Simulation summary

compound; symmetry; theory; mean atomic volume [Å³/atom]
Ga7Sn6; R-3m; r2SCAN; 22.8
Cs2AgCmBr6; Fm-3m; r²SCAN+rVV10; 35.7
CuMo2O7; P2/c; r2SCAN; 15.2
Ca2Au3Sn; Fmmm; r2SCAN; 23.4
AcGa3(BO3)4; R32; r2SCAN; 10.1
RhPd5; P4/mmm; r2SCAN; 14.8
ZrTi3Nb3; P21/m; r2SCAN; 18.4
La3Gd5O12; I212121; r2SCAN; 16.7